PBE0@PBE gives the (010) surface of Sr2HfO4 in Pbam (10.3 Å film) an ionization potential of 6.0 eV.
GGA-PBE predicts that the (010) surface of Na2Au2TeSe in Amm2 (4.7 Å film) has a mean distance to the nearest neighbour of 2.677 Å, a distance between the film's outermost nuclei of 3.481 Å and a shortest distance between two atoms of 2.449 Å.
GGA-PBE gives RhWO<sub>2</sub>S<sub>2</sub> in Cmmm, #65 (remark: doubtful: it includes the strain energy of another functional's geometry) a formation energy of -0.8 eV/atom.
SevenNet-0 (machine-learned potential) predicts that ordered Nb<sub>0.25</sub>Ta<sub>0.75</sub>O<sub>2</sub> in P2/m, #10 has a bulk modulus of 212 GPa.